DFT results

When a vacancy of O at the 180° domain wall on (100) in polar orthorhombic (Pca21) Hf0.5Zr0.5O2 (with the tetragonal pattern kept and the polar layers in register, cations ordered in planes that alternate along c, charge 0, defect at (0.25, 0.75, 0.25) of the non-polar parent's cell, 3-fold O site, one defect per 51 Å² of wall) is calculated with r2SCAN+rVV10 (remark: not checked against measurements), the magnitude of the defect energy difference between the two domains is 0.025 eV.